| compound | space group | functional | result | measured |
|---|---|---|---|---|
| Sr3CeS7 | Imm2, #44 | r2SCAN+rVV10 shifted to the HSE06 gap | refractive index at long wavelengths 2.41; electronic permittivity 5.83; refractive index at 589 nm 2.96; birefringence at long wavelengths 0.139; birefringence at 589 nm 0.236; onset of direct absorption at 1 per μm 2.05 eV | - |
| C9H11MnN9O2 | C2/c, #15 | r2SCAN+rVV10 shifted to the HSE06 gap | refractive index at long wavelengths 1.86; electronic permittivity 3.48; refractive index at 589 nm 1.93; birefringence at long wavelengths 0.552; birefringence at 589 nm 0.621; Abbe number 16 | - |
| AgBi2SbO6 | R3, #146 | r2SCAN shifted to the HSE06 gap + spin-orbit coupling | refractive index at long wavelengths 2.33; electronic permittivity 5.41; refractive index at 589 nm 2.44; birefringence at long wavelengths 0.062; birefringence at 589 nm 0.085; Abbe number 14 | - |
| LiTl3F6 | Fm-3m, #225 | r2SCAN shifted to the HSE06 gap | refractive index at long wavelengths 1.81; electronic permittivity 3.29; refractive index at 589 nm 1.86; Abbe number 27; onset of direct absorption at 1 per μm 4.31 eV; theoretical onset above band gap 0.01 eV | - |
| Mo2OCl8 | C2/m | r2SCAN+U+rVV10 shifted to the HSE06 gap | refractive index at long wavelengths 2.55; electronic permittivity 6.53; refractive index at 589 nm 2.40; birefringence at long wavelengths 0.622; birefringence at 589 nm 1.873; onset of direct absorption at 1 per μm 1.15 eV | - |
| KSrTaS4 | P21/m, #11 | r2SCAN+rVV10 shifted to the HSE06 gap | refractive index at long wavelengths 2.15; electronic permittivity 4.64; refractive index at 589 nm 2.26; birefringence at long wavelengths 0.067; birefringence at 589 nm 0.080; Abbe number 14 | - |
| Ba3Lu4O9 | R32 | r2SCAN shifted to the HSE06 gap | refractive index at long wavelengths 1.96; electronic permittivity 3.85; refractive index at 589 nm 2.00; birefringence at long wavelengths 0.036; birefringence at 589 nm 0.041; Abbe number 38 | - |
| PdClF2 | P1 | r2SCAN shifted to the HSE06 gap | refractive index at long wavelengths 2.75; electronic permittivity 7.57; refractive index at 589 nm 3.69; birefringence at long wavelengths 0.514; birefringence at 589 nm 1.561; onset of direct absorption at 1 per μm 1.65 eV | - |
| Tl2WOCl5 | I4mm, #107 | r2SCAN+U+rVV10 shifted to the HSE06 gap | refractive index at long wavelengths 2.16; electronic permittivity 4.66; refractive index at 589 nm 2.27; birefringence at long wavelengths 0.056; birefringence at 589 nm 0.063; onset of direct absorption at 1 per μm 2.84 eV | - |
| Rb2Y2PuS6 | C2/m, #12 | r2SCAN+rVV10 shifted to the HSE06 gap | refractive index at long wavelengths 2.13; electronic permittivity 4.53; refractive index at 589 nm 2.25; birefringence at long wavelengths 0.197; birefringence at 589 nm 0.292; onset of direct absorption at 1 per μm 2.28 eV | - |
| C10H12O8 | P-1 | r2SCAN+rVV10 shifted to the HSE06 gap | refractive index at long wavelengths 1.61; electronic permittivity 2.59; refractive index at 589 nm 1.63; birefringence at long wavelengths 0.133; birefringence at 589 nm 0.152; Abbe number 35 | - |
| KLaVS4 | P-1 | r2SCAN+rVV10 shifted to the HSE06 gap | refractive index at long wavelengths 2.36; electronic permittivity 5.59; refractive index at 589 nm 2.44; birefringence at long wavelengths 0.303; birefringence at 589 nm 0.870; onset of direct absorption at 1 per μm 1.85 eV | - |
| Sr2ZnRhO5 | Cmc21, #36 | r2SCAN shifted to the HSE06 gap | refractive index at long wavelengths 2.54; electronic permittivity 6.48; birefringence at long wavelengths 0.795; birefringence at 589 nm 2.246; onset of direct absorption at 1 per μm 1.56 eV; theoretical onset above band gap 0.10 eV | - |
| C2H2AgClN2S2 | P212121, #19 | r2SCAN+rVV10 shifted to the HSE06 gap | refractive index at long wavelengths 2.01; electronic permittivity 4.03; refractive index at 589 nm 2.08; birefringence at long wavelengths 0.285; birefringence at 589 nm 0.321; Abbe number 18 | - |
| Na3OsN3 | Cmcm | r2SCAN shifted to the HSE06 gap | refractive index at long wavelengths 2.03; electronic permittivity 4.13; refractive index at 589 nm 2.11; birefringence at long wavelengths 0.341; birefringence at 589 nm 0.368; Abbe number 18 | - |
| BaPuO2N | P4/mmm, #123 | r2SCAN shifted to the HSE06 gap | refractive index at long wavelengths 2.43; electronic permittivity 5.91; refractive index at 589 nm 2.57; birefringence at long wavelengths 0.626; birefringence at 589 nm 0.748; onset of direct absorption at 1 per μm 2.97 eV | - |
| CaCl2 | P42/mnm | r2SCAN+rVV10 shifted to the HSE06 gap | refractive index at long wavelengths 1.65; electronic permittivity 2.71; refractive index at 589 nm 1.67; birefringence at long wavelengths 0.024; birefringence at 589 nm 0.025; Abbe number 49 | CaCl2 (Pnnm): refractive index = 1.52 (at 589 nm, 298 K) |
| Mg6FeO8 | Fm-3m, #225 | r2SCAN+U shifted to the HSE06 gap | refractive index at long wavelengths 1.87; electronic permittivity 3.51; refractive index at 589 nm 1.92; Abbe number 22; onset of direct absorption at 1 per μm 4.13 eV; theoretical onset above band gap 0.74 eV | - |
| (N2H6)(HPO3F)2 | C2/c, #15 | r2SCAN+rVV10 shifted to the HSE06 gap | refractive index at long wavelengths 1.49; electronic permittivity 2.23; refractive index at 589 nm 1.50; birefringence at long wavelengths 0.066; birefringence at 589 nm 0.069; Abbe number 91 | - |
| KAl2VO6 | C2/c, #15 | r2SCAN shifted to the HSE06 gap | refractive index at long wavelengths 1.77; electronic permittivity 3.15; refractive index at 589 nm 1.81; birefringence at long wavelengths 0.024; birefringence at 589 nm 0.026; Abbe number 29 | - |
| LiNdBe2H8 | P-3 | r2SCAN shifted to the HSE06 gap | refractive index at long wavelengths 1.98; electronic permittivity 3.91; refractive index at 589 nm 2.05; birefringence at long wavelengths 0.023; birefringence at 589 nm 0.041; Abbe number 18 | - |
| CaSc2Te4 | Cmcm, #63 | r2SCAN+rVV10 shifted to the HSE06 gap | refractive index at long wavelengths 3.11; electronic permittivity 9.69; refractive index at 589 nm 3.91; birefringence at long wavelengths 0.077; birefringence at 589 nm 0.314; onset of direct absorption at 1 per μm 1.38 eV | - |
| Rh2O3 | Pbcn | r2SCAN shifted to the HSE06 gap | refractive index at long wavelengths 3.24; electronic permittivity 10.5; refractive index at 589 nm 3.63; birefringence at long wavelengths 0.257; birefringence at 589 nm 0.360; onset of direct absorption at 1 per μm 2.59 eV | - |
| LiU3O8 | Amm2, #38 | r2SCAN+U shifted to the HSE06 gap | refractive index at long wavelengths 2.15; electronic permittivity 4.62; refractive index at 589 nm 2.22; birefringence at long wavelengths 0.011; birefringence at 589 nm 0.009; Abbe number 22 | - |
| ZnCm6Si2S14 | P3, #143 | r2SCAN shifted to the HSE06 gap | refractive index at long wavelengths 2.60; electronic permittivity 6.77; refractive index at 589 nm 2.76; birefringence at long wavelengths 0.015; birefringence at 589 nm 0.020; Abbe number 13 | - |
| CsUVO6 | P21/c, #14 | r2SCAN shifted to the HSE06 gap | refractive index at long wavelengths 1.93; electronic permittivity 3.71; refractive index at 589 nm 1.98; birefringence at long wavelengths 0.056; birefringence at 589 nm 0.037; Abbe number 22 | refractive index = 2.49 (at 589 nm, middle principal value, synthetic anhydrous analogue of margaritasite) |
| C3H10I3NO3Pb | C2, #5 | r2SCAN shifted to the HSE06 gap + spin-orbit coupling | refractive index at long wavelengths 2.10; electronic permittivity 4.43; refractive index at 589 nm 2.47; birefringence at long wavelengths 0.207; birefringence at 589 nm 0.752; onset of direct absorption at 1 per μm 2.32 eV | - |
| MgB2C2 | Pnnm, #58 | r2SCAN shifted to the HSE06 gap | refractive index at long wavelengths 2.68; electronic permittivity 7.17; refractive index at 589 nm 2.96; birefringence at long wavelengths 0.504; birefringence at 589 nm 0.719; onset of direct absorption at 1 per μm 2.64 eV | - |
| Rb2PaF7 | C2/c | r2SCAN shifted to the HSE06 gap + spin-orbit coupling | refractive index at long wavelengths 1.55; electronic permittivity 2.39; refractive index at 589 nm 1.56; birefringence at long wavelengths 0.034; birefringence at 589 nm 0.036; Abbe number 60 | - |
| PbSe | Cm | r2SCAN+rVV10 shifted to the HSE06 gap | refractive index at long wavelengths 3.47; electronic permittivity 12.0; refractive index at 589 nm 4.51; birefringence at long wavelengths 0.280; birefringence at 589 nm 0.613; onset of direct absorption at 1 per μm 1.53 eV | PbSe (Fm-3m): refractive index = 4.74 (at 10420 nm), electronic permittivity = 22.9 (low temperature) |
| MnAl2O4 spinel | - | r2SCAN+U shifted to the HSE06 gap | refractive index at long wavelengths 1.77; electronic permittivity 3.13; refractive index at 589 nm 1.79; Abbe number 56; onset of direct absorption at 1 per μm 4.67 eV; theoretical onset above band gap 0.09 eV | refractive index = 1.848 (spinel, at 589 nm) |
| NaBaEuSi3O9 | P212121, #19 | r2SCAN shifted to the HSE06 gap | refractive index at long wavelengths 1.63; electronic permittivity 2.65; refractive index at 589 nm 1.64; birefringence at long wavelengths 0.015; birefringence at 589 nm 0.017; Abbe number 60 | - |